First-principles data

At the ωB97M-V//ωB97X-D3(BJ) level, the gas-phase protolysis GaF3 + HCOOH → Ga(HCOO)F2 + HF shows an enthalpy of reaction at 298 K of -49.1 kJ mol⁻¹, a molar Gibbs energy change on reaction at 100 °C and a pressure of 1 bar of -39.1 kJ mol⁻¹, a molar Gibbs energy change on reaction at 200 °C and a pressure of 1 bar of -36.5 kJ mol⁻¹, a molar Gibbs energy change on reaction at 300 °C and a pressure of 1 bar of -34.2 kJ mol⁻¹ and a molar Gibbs energy change on reaction at 400 °C and a pressure of 1 bar of -31.9 kJ mol⁻¹.
According to RPBE on rescaled rev-vdW-DF2 geometries, P in place of one Si atom 4.5 Å below the Si-terminated CoSi2(111) surface (remark: the same calculation in rev-vdW-DF2 missed its lab check on pure metals; the thin clean slab is slightly more stable with its upper planes slid) has a formation energy of substitutional P at the Si site relative to PH<sub>3</sub>(g) − 3/2 H<sub>2</sub>(g) and Si(s) of 0.26 eV and an energy of the impurity at this site relative to the same kind of site 6.1 Å deep (negative means more stable here) of 0.01 eV.
According to RPBE//rev-vdW-DF2, the bond scission of adsorbed MoI<sub>2</sub> that gives MoI* and I* on molybdenum (321) (remark: this method puts whole depositions too far uphill) has a ΔE<sub>rxn</sub> (species adsorbed separately) of -0.01 eV.
According to binary-encounter-Bethe (BEB) theory on Hartree-Fock orbitals with an ωB97M-V threshold, gaseous FeOBr (name: bromooxoiron) (remark: not checked against measurements; its ionization threshold is unsure; Hartree-Fock's electronic state may differ from DFT's) has a total EI cross section (12 eV) of 0.240 Å², a total EI cross section (15 eV) of 1.32 Å², a total EI cross section (20 eV) of 3.14 Å², a total EI cross section (30 eV) of 5.50 Å², a total EI cross section (50 eV) of 7.46 Å² and a total EI cross section (70 eV) of 7.92 Å².